Calculated properties

Formula; Space group; Case; measured; Functional; Remark; Result
hcp Hf; P6_3/mmc; (10-10) plane strained biaxially by -1.5%; -; LDA; -; "density of states within about 0.2 eV of the Fermi level 0.816 states/eV per atom; mean Fermi velocity 3.843 10⁵ m/s"
cubic perovskite BaO3Ti; -; -; BaO3Ti (phase not stated): electron mass 10 m_e (smallest effective mass, slightly oxygen-deficient); PBE; -; mean electron mass 0.61 m_e
NbWS2Se2; Pm; -; -; PBE+D3(BJ); -; volume 19.3 Å³/atom
ordered In0.25Al0.75P; P3m1; (11-20) plane strained biaxially by +3%; -; PBE; -; volume 23.1 Å³/atom
BiClTe; P6_3mc; (0001) plane strained biaxially by +1.5%; -; PBE+D3(BJ); doubtful; "mean electronic relative permittivity 9.562; long-wavelength refractive index (mean over directions) 3.092"
fct CoPt; -; ferromagnetic order; -; PBE; -; energy of formation -0.09 eV/atom
Al5InSb4As2; Cm; -; -; PET-OMat-S (machine-learned potential); -; elastic Debye temperature 281.5 K
Cd3MgO8Zn4; Cm; -; -; HSE06; -; computed smallest direct gap 2.041 eV
Li2MgPb; Fm-3m; lattice fixed to that of Li2CdPb; -; r2SCAN; -; "density of states within about 0.2 eV of the Fermi level 0.228 states/eV per atom; mean Fermi velocity 8.737 10⁵ m/s"
Hg2S3SeZn2; P3m1; -; -; r2SCAN; -; energy of formation -0.55 eV/atom
Cs3Sb; Fm-3m; under an applied pressure of 2 GPa; Cs3Sb (phase not stated) at ambient pressure: refractive index 2.96 (at 532 nm); LDA; doubtful; "mean electronic relative permittivity 9.208; long-wavelength refractive index (mean over directions) 3.034"
AgCl; F-43m; -; AgCl (Fm-3m): bulk modulus 44.1 GPa (298 K, adiabatic); GFN1-xTB (tight binding); -; bulk modulus 41 GPa